Simulation summary

Crystal  Space group  System  Method  Remark  Result
vanadium  Im$\bar{3}$m, cubic  substitutional Y (Y$_\text{V}$), 1 out of 32  BEEF-vdW  -  density of states N(E) averaged over approximately E$_F$ ± 0.4 eV 1.662 states/eV per atom
ordered PtSe$_{1.8}$Te$_{0.2}$  P1, triclinic  neutral missing Pt atom (V$_\text{Pt}$) (site 2 of 5), supercell of 30 atoms  DFT-r2SCAN  -  density of states N(E) averaged over approximately E$_F$ ± 0.4 eV 0.350 states/eV per atom
GaSiTi$_6$  P$\bar{6}$m2, hexagonal  neutral missing Ti atom (V$_\text{Ti}$) (site 2 of 2), supercell of 24 atoms  DFT-PBEsol  -  density of states N(E) averaged over approximately E$_F$ ± 0.4 eV 1.074 states/eV per atom
delta-Al3Ni2  P-3m1  Pb substituting for Ni, 1 in 12  DFT-PBEsol  -  density of states N(E) averaged over approximately E$_F$ ± 0.4 eV 0.230 states/eV per atom
RuV$_3$Zr$_2$  P6$_3$/mmc, hexagonal  Hf dopant on a Zr site (Hf$_\text{Zr}$), 1 out of 12  DFT-HSE06  -  density of states N(E) averaged over approximately E$_F$ ± 0.4 eV 0.666 states/eV per atom
cubic Laves phase Co$_2$Ti  -  Ge dopant on a Ti site (Ge$_\text{Ti}$), Ge doping level: 25%  GAM  -  density of states N(E) averaged over approximately E$_F$ ± 0.4 eV 1.521 states/eV per atom
AlMg$_4$Sn  P4/mmm, tetragonal  Hg dopant on an Al site (Hg$_\text{Al}$), 1 out of 4  DFT (LDA)  -  density of states N(E) averaged over approximately E$_F$ ± 0.4 eV 0.337 states/eV per atom
Ge$_2$Se$_3$SnY$_6$  P$\bar{1}$, triclinic  -  r2SCAN+SOC  -  density of states N(E) averaged over approximately E$_F$ ± 0.4 eV 0.221 states/eV per atom
IrRh  R$\bar{3}$m, rhombohedral  neutral C in an interstitial position (C$_\text{i}$), supercell of 32 atoms  DFT-HSE06  -  density of states N(E) averaged over approximately E$_F$ ± 0.4 eV 0.830 states/eV per atom
CuRhSi$_2$Zr  I$\bar{4}$m2, tetragonal  -  DFT-r2SCAN  -  density of states N(E) averaged over approximately E$_F$ ± 0.4 eV 0.457 states/eV per atom
Nb$_5$Si$_6$Ti$_5$  Cm, monoclinic  -  DFT-PBEsol  -  density of states N(E) averaged over approximately E$_F$ ± 0.4 eV 0.787 states/eV per atom
Mg3Sc4Rh  P4/mmm  neutral Sc vacancy (13-fold site), 32-atom cell  optB86b-vdW  -  density of states N(E) averaged over approximately E$_F$ ± 0.4 eV 0.971 states/eV per atom
ZrTaCo4  F-43m  -  HISS  -  density of states N(E) averaged over approximately E$_F$ ± 0.4 eV 0.452 states/eV per atom; electron spin polarization in an energy window around E$_F$ 41.76 %; maximum spin magnetic moment on a single atom 1.826 μ_B
VPt2Se4Te2  C2/m  I substituting for Te, 1 in 6  optB88-vdW  -  density of states N(E) averaged over approximately E$_F$ ± 0.4 eV 0.526 states/eV per atom; electron spin polarization in an energy window around E$_F$ 53.52 %; M$_{tot}$ per cell 5.173 μ_B; maximum spin magnetic moment on a single atom 1.953 μ_B
Co$_9$NbTaW  C2, monoclinic  vanadium dopant on a Nb site, 1 out of 4  DFT-HSE06  -  density of states N(E) averaged over approximately E$_F$ ± 0.4 eV 0.444 states/eV per atom
GaIr$_3$La$_2$  R$\bar{3}$m, rhombohedral  neutral La on the Ga site (La$_\text{Ga}$), supercell of 24 atoms  DFT-HSE06  -  density of states N(E) averaged over approximately E$_F$ ± 0.4 eV 0.449 states/eV per atom
Ca$_2$Cu$_2$Sr  P4/mbm, tetragonal  Hf dopant on a Sr site (Hf$_\text{Sr}$), 1 out of 6  r2SCAN+SOC  -  density of states N(E) averaged over approximately E$_F$ ± 0.4 eV 0.682 states/eV per atom
AuRh$_3$Zn$_4$  Pmmm, orthorhombic  Al dopant on a Zn site (Al$_\text{Zn}$) (next to 4 Au and 4 Rh), 1 out of 16  DFT-r2SCAN  -  density of states N(E) averaged over approximately E$_F$ ± 0.4 eV 0.289 states/eV per atom
CSc$_3$  R$\bar{3}$m, rhombohedral  neutral missing C atom (V$_\text{C}$), supercell of 36 atoms  HISS  -  density of states N(E) averaged over approximately E$_F$ ± 0.4 eV 0.826 states/eV per atom
D022 NbAl3  I4/mmm  -  optB86b-vdW  -  density of states N(E) averaged over approximately E$_F$ ± 0.4 eV 0.180 states/eV per atom
C$_2$InSnTi$_4$  P$\bar{6}$m2, hexagonal  neutral missing Ti atom (V$_\text{Ti}$) (site 1 of 2), supercell of 32 atoms  DFT-HSE06  -  density of states N(E) averaged over approximately E$_F$ ± 0.4 eV 0.285 states/eV per atom
BiInRh  F$\bar{4}$3m, cubic  -  DFT (LDA)  -  density of states N(E) averaged over approximately E$_F$ ± 0.4 eV 0.459 states/eV per atom
AgAu$_9$In$_2$  P4/mmm, tetragonal  neutral interstitial Ag (Ag$_\text{i}$), supercell of 24 atoms  DFT-PBEsol  doubtful  density of states N(E) averaged over approximately E$_F$ ± 0.4 eV 0.299 states/eV per atom
Ir3RhIn4  I4/mmm  neutral Rh-on-In antisite, 32-atom cell  HISS  -  density of states N(E) averaged over approximately E$_F$ ± 0.4 eV 0.333 states/eV per atom